Simulation summary

aqueous half-reaction [SbOF(OH)4]²⁻ + 2 H⁺ + 2 e⁻ ⇌ [SbF(OH)4]²⁻ + H2O by ωB97M-V/C-PCM//B3LYP-D4 with no outer waters (remark: the same calculation in ωB97M-V/SMD missed its lab check) -> standard reduction potential vs SHE 0.39 V
nitrided SiO2 on the (0001) and (000-1) faces of 4H-SiC, model's 8 Si atoms bonded to two C and two N in the 4H-SiC in a stack by PBEsol on HSE06 geometries (remark: atoms' shifts narrowly missed their lab check; one small model of the interface; the frozen core made Si's shifts 12% too large in test molecules) -> mean initial-state Si 2p binding-energy shift (relative to the mean line inside the 4H-SiC) 0.85 eV, lowest initial-state Si 2p binding-energy shift (relative to the mean line inside the 4H-SiC) 0.59 eV, highest initial-state Si 2p binding-energy shift (relative to the mean line inside the 4H-SiC) 1.10 eV
gaseous Nb(NtBu)(NEt2)3, name: (tert-butylimido)tris(diethylamido)niobium (TBTDEN) by binary-encounter-Bethe (BEB) theory on Hartree-Fock orbitals with an ωB97M-V threshold (remark: not checked against measurements; Hartree-Fock's electronic state may differ from DFT's) -> peak total electron-impact ionization cross section 55.4 Å², electron energy at the peak of the ionization cross section 76 eV
wurtzite GaN, Na on the Ga site, charge 0, spin 1, about Cs symmetry, nucleus: Ga with 4 N at 1.93 to 1.96 Å, 1.96 Å from the atom with the most spin, mean of 2 alike by PBEsol on HSE06 geometries -> quadrupole coupling eQVzz/h of ⁶⁹Ga 10.5 MHz, net spin on the atom (in its Voronoi cell) 0.000 electrons
the reaction Co(CO)3(NO)(g) + SiHCl3(g) + 7/2 H2(g) → CoSi(s) + 3 CO(g) + 3 HCl(g) + NH3(g) + H2O(g) by ωB97M(2) with measured sublimation enthalpies and rev-vdW-DF2's formation energy of the solid (remark: the same calculation in ωB97M-V missed its lab check) -> reaction enthalpy at 298 K 1.34 eV
gas-phase dissociation InH3(PH3)⁺ (in loosely held pieces) → InH3 + PH3⁺ by ωB97M-V//ωB97X-D3(BJ) (remark: not checked against measurements) -> dissociation energy at 0 K 2.75 eV
gas-phase reaction Ni(MeCp)(allyl) → Ni(allyl) + MeCp by PBE0-D3(BJ) (remark: not checked against measurements) -> bond dissociation enthalpy at 298 K 356.6 kJ/mol, reaction entropy at 298 K and 1 bar 203 J/(mol K)
the reaction SiH3I* → SiH3* + I* on Si-terminated C54-TiSi2(111) by harmonic transition-state theory on RPBE//rev-vdW-DF2 (remark: a pose with a barely broken bond is lower; it probably has a faster way to split; the reactant is unbound in this method, so this means little) -> log10 of the forward rate constant in s⁻¹ (200 °C) 7.9, log10 of the forward rate constant in s⁻¹ (300 °C) 8.6, log10 of the forward rate constant in s⁻¹ (400 °C) 9.2
amorphous Si2N2O surface model with NH2, OH and NH groups at respective areal densities of 1.7, 3.4 and 3.4 nm⁻², reaction N-H* + Ge2H6 → N-GeH2(GeH3)* + H2, 1.18 nm² supercell by optB88-vdW//r²SCAN+rVV10 (remark: r2SCAN+rVV10 missed its lab check on barriers; its edge-sharing tetrahedra may be unusually reactive; one patch of a glass that a learned potential made; the slab has a lower form) -> activation barrier (from the adsorbed state) 1.77 eV, transition-state energy (relative to the separated reactants) 1.20 eV
hydroxylated wurtzite ZnO(0001), with 5.6 bridging OH per nm², Zr atom (in Cl3Zr; bonded to 3 Cl, and to 2 O of the surface) of the adsorbed product of the step O-H* + ZrCl4 → O-ZrCl3* + HCl, coverage 0.92 per nm² by PBEsol ΔSCF on r²SCAN+rVV10 geometries (remark: its lab check passed, but had no case like this; the slab has an unscreened polarization field; the slab's own field lowers the top's lines by roughly 0.2 eV against the substrate's; its calibration, in a metal, may not carry over; the product may have lower forms; less sure, as electrons probably drifted into a level that the hole pulls down; less sure for a transition metal in a compound) -> core-level Zr 3d5/2 binding energy (from the vacuum level of the adsorbate-free surface, calibrated to one measured line) 184.39 eV
adsorbate-free Si(001)-(2×1), reaction SiH2I2(g) → SiH2I* + I* (dissociative adsorption; the two halves go to neighbouring atoms of two dimers in one row) at whichever two nearby dimer atoms give the lowest path (bare Si and bare Si), 2.36 nm² surface cell by r²SCAN+rVV10 -> zero-point correction to the activation barrier (from the adsorbed state) -0.01 eV, zero-point correction to the transition-state energy (relative to the separated reactants) 0.00 eV, zero-point correction to the adsorption energy before reaction 0.01 eV
reaction cod* + O* → cyclo[CCH2CH2CHCHCH2CH2CH]* + OH* on Ir(211), cod: 1,5-cyclooctadiene by harmonic transition-state theory on RPBE//rev-vdW-DF2 -> log10 of the forward rate constant in s⁻¹ (200 °C, per site at unit coverages) -2.0, log10 of the forward rate constant in s⁻¹ (300 °C, per site at unit coverages) 0.7, log10 of the forward rate constant in s⁻¹ (400 °C, per site at unit coverages) 2.6, log10 of the backward rate constant in s⁻¹ (300 °C, per site at unit coverages) 0.0